First-principles data

| Formula | System | Theory | Remark | Result |
|---|---|---|---|---|
| pristine Cu(111) | reaction CoCp(CO)2 → Co(C5H5)(CO)* + CO* (CoCp(CO)2 = dicarbonyl(cyclopentadienyl)cobalt) at a full inhibitor layer of acetylacetone (enol) (bound by Hacac → C5H7O2* + ½ H2; 2.7 per nm²), less one molecule per cell,, 1.48 nm² supercell, gas pressure 10 Pa | transition-state theory on rev-vdW-DF2//r²SCAN+rVV10 | not checked against measurements; an unconfirmed saddle; the inhibitors move aside, over an unknown barrier; the product can fall back, so it assumes a further step that takes 1 s; with estimated vibrations | common logarithm of the net per-site reaction rate in s⁻¹ at 150 °C, competition from other reactions ignored -2.4; common logarithm of the net per-site reaction rate in s⁻¹ at 250 °C, competition from other reactions ignored -4.5; common logarithm of the net per-site reaction rate in s⁻¹ at 350 °C, competition from other reactions ignored -5.8 |
| amorphous Al2O3 surface with an OH density of 7.2 nm⁻² | MoCl5 adsorbed on a full inhibitor layer of CF3COOH (bound by CF3COOH + OH* → C2O2F3* + H2O; 3.6 per nm²), less one molecule per cell,, 1.11 nm² supercell | r²SCAN+rVV10 | one patch of a glass that a learned potential made; the slab has a lower form | closest approach of the molecule's Cl to any surface H atom 2.36 Å; closest approach of the molecule's Mo to any surface O atom 2.14 Å; closest approach of the molecule's Cl to any surface Al atom 2.33 Å; Δz of the precursor's Mo from the undisturbed layer's top heavy atom, positive above it -1.4 Å; net charge of the adsorbed molecule by Bader charge analysis -0.10 e |
| pristine W(110) | reaction MoCl5 → MoCl4* + Cl* at a full inhibitor layer of pinacolborane (bound by HBpin → BC6H12O2* + ½ H2; 2.7 per nm²), 1.48 nm² supercell, gas pressure 10 Pa | transition-state theory on rev-vdW-DF2//r²SCAN+rVV10 | not checked against measurements; each molecule is taken to wait as the bound ion; from a constrained structure, not a true saddle; its electronic state is in doubt; the adsorbed precursor is ionized, so this holds only at about one per cell; the inhibitors move aside, over an unknown barrier; the rate leaves out the wait in a deeper state, so may be far too fast; the top may be a constrained point on the way into the layer; with estimated vibrations | kB T² d ln k/dT for the reaction from the adsorbed state at 400 °C 1.31 eV; log10 of the forward rate constant from the adsorbed state (s⁻¹) at 400 °C 2.3 |
| amorphous SiO2 surface with an OH density of 4.1 nm⁻² | H2 adsorbed on a full inhibitor layer of butyl(dimethylamino)dimethylsilane (bound by SiMe2(nBu)(NMe2) + H* → SiC6H15* + C2H7N; 2.1 per nm²), 1.45 nm² supercell, gas pressure 10 Pa | transition-state theory on optB88-vdW//r²SCAN+rVV10 | r2SCAN+rVV10 missed its lab check on layers' densities and losses; one patch of a glass that a learned potential made; the slab has a lower form | log10 of the equilibrium fractional coverage by the intact molecule at 250 °C, ignoring reactions -9.2 |